[WC] tetragonal Mg₂Ni (I4/mcm), at 20 GPa (remark: doubtful: it includes the strain energy of another functional's geometry): enthalpy relative to the P6222 structure = 8.26 meV/atom